{"compound": "Al2O3", "space_group": "Cmc21", "system": "(100) slab, 19.4 Å thick", "method": "r²SCAN", "E_surf [J m-2]": 1.99, "experiment": "Al2O3 (phase not stated): mean surface energy 0.905 J/m² (face)"}
{"compound": "Ca5S6Sr", "space_group": "C2/m", "system": "(010) slab, 18.1 Å thick", "method": "vdW-DF3-opt1", "remark": "doubtful: it includes the strain energy of another functional's geometry", "E_surf [J m-2]": 1.14}
{"compound": "AsPd4", "space_group": "P-421c", "system": "(001) slab, 8.5 Å thick", "method": "HSE06", "remark": "doubtful: it includes the strain energy of another functional's geometry", "E_surf [J m-2]": 1.47}
{"compound": "CrF6La", "space_group": "Fm-3m", "system": "(001) slab, 8.4 Å thick", "method": "HSE06", "E_surf [J m-2]": 0.53}
{"compound": "Br3FrRb2", "space_group": "P-3m1", "system": "(10-10) slab, 17.1 Å thick", "method": "r²SCAN", "E_surf [J m-2]": 0.31}
{"compound": "fluorite-type AuGa2", "system": "(111) slab, 3.5 Å thick", "method": "r²SCAN", "E_surf [J m-2]": 0.61}
{"compound": "La2NiSn4", "space_group": "Amm2", "system": "(110) slab, 4.8 Å thick", "method": "HSE12s", "remark": "doubtful: it includes the strain energy of another functional's geometry", "E_surf [J m-2]": 0.99}
{"compound": "OsTe2", "space_group": "Pnnm", "system": "(100) slab, 15.8 Å thick", "method": "PET-MAD-S 1.6 (machine-learned potential)", "E_surf [J m-2]": 1.60}
{"compound": "HfNbSi6Ti", "space_group": "Imm2", "system": "(110) slab, 6.9 Å thick", "method": "HSE06", "remark": "doubtful: it includes the strain energy of another functional's geometry", "E_surf [J m-2]": 1.65}
{"compound": "AlFe2Pt3", "space_group": "Cmmm", "system": "(010) slab, 5.8 Å thick", "method": "PET-OMat-S (machine-learned potential)", "E_surf [J m-2]": 1.82}
{"compound": "Al2In3N2P3", "space_group": "R3m", "system": "(11-20) slab, 7.6 Å thick", "method": "PBEsol", "E_surf [J m-2]": 0.79}
{"compound": "PtPd8As2", "space_group": "C2/m", "system": "(110) surface, 7.7 Å film", "method": "r²SCAN+SOC", "remark": "doubtful: it includes the strain energy of another functional's geometry", "E_surf [J m-2]": 1.41}
{"compound": "In2LaNi9", "space_group": "P4/mbm", "system": "(100) slab, 4.1 Å thick", "method": "PBEsol", "E_surf [J m-2]": 1.92}
{"compound": "ordered AlP0.5Sb0.5", "space_group": "I-42d", "system": "(110) slab, 10.3 Å thick", "method": "HSE06", "E_surf [J m-2]": 0.77}
{"compound": "HgS2Sn", "space_group": "P-3m1", "system": "(11-20) slab, 10.9 Å thick", "method": "PBEsol", "E_surf [J m-2]": 0.33}
{"compound": "CdS3Zn2", "space_group": "Imm2", "system": "(100) slab, 5.8 Å thick", "method": "HSE06", "E_surf [J m-2]": 0.46}
{"compound": "CuGa4Y5", "space_group": "P4/mmm", "system": "(101) slab, 3.4 Å thick", "method": "HISS", "remark": "doubtful: it includes the strain energy of another functional's geometry", "E_surf [J m-2]": 1.36}
{"compound": "TiZn", "space_group": "P4/mmm", "system": "(101) slab, 13.5 Å thick", "method": "LDA", "remark": "doubtful: it includes the strain energy of another functional's geometry", "E_surf [J m-2]": 2.05}
{"compound": "AgBa5", "space_group": "P4/mmm", "system": "(101) slab, 8.1 Å thick", "method": "PBEsol+D3(BJ)", "remark": "doubtful: it includes the strain energy of another functional's geometry", "E_surf [J m-2]": 0.55}
{"compound": "rhombohedral DyFO", "system": "(0001) slab, 6.3 Å thick", "method": "PBEsol+SOC", "E_surf [J m-2]": 1.08}
{"compound": "CdSn5Se6", "space_group": "C2/m", "system": "(010) surface, 6.3 Å film", "method": "PBEsol", "E_surf [J m-2]": 0.50}
{"compound": "AlAs2Ga5P4", "space_group": "Cm", "system": "(010) slab, 5.8 Å thick", "method": "HSE06", "E_surf [J m-2]": 0.80}
{"compound": "AgAu3Pd3", "space_group": "P63/m", "system": "(10-10) slab, 12.9 Å thick", "method": "EAM (force field)", "E_surf [J m-2]": 1.38}
{"compound": "MgY2S3", "space_group": "I4/mmm", "system": "(100) surface, 7.6 Å film", "method": "PBEsol", "E_surf [J m-2]": 1.15}
{"compound": "Ca3GaIn", "space_group": "Cmcm", "system": "(001) slab, 7.9 Å thick", "method": "HSE06", "remark": "doubtful: it includes the strain energy of another functional's geometry", "E_surf [J m-2]": 0.65}
{"compound": "IrN2Sr2", "space_group": "I4/mmm", "system": "(001) slab, 6.2 Å thick", "method": "HSEsol", "remark": "doubtful: it includes the strain energy of another functional's geometry", "E_surf [J m-2]": 0.83}
{"compound": "LaIrZn", "space_group": "Pnma", "system": "(010) surface, 8.3 Å film", "method": "optB88-vdW", "remark": "doubtful: it includes the strain energy of another functional's geometry", "E_surf [J m-2]": 1.33}
{"compound": "Ta2W", "space_group": "P-3m1", "system": "(11-20) surface, 9.1 Å film", "method": "optB88-vdW", "remark": "doubtful: it includes the strain energy of another functional's geometry", "E_surf [J m-2]": 2.79}
{"compound": "IrRhSnZn", "space_group": "F-43m", "system": "(110) slab, 11.0 Å thick", "method": "PBEsol", "E_surf [J m-2]": 1.34}
{"compound": "CoRh8", "space_group": "I4/mmm", "system": "(110) slab, 11.3 Å thick", "method": "MACE-MPA-0 (machine-learned potential)", "remark": "not the ground state", "E_surf [J m-2]": 2.30}
{"compound": "AuRuTa", "space_group": "I4mm", "system": "(110) slab, 4.7 Å thick", "method": "HSE06", "remark": "doubtful: it includes the strain energy of another functional's geometry", "E_surf [J m-2]": 2.01}
{"compound": "CoNi2Al4", "space_group": "C2/m", "system": "(100) surface, 4.4 Å film", "method": "r²SCAN", "E_surf [J m-2]": 1.61}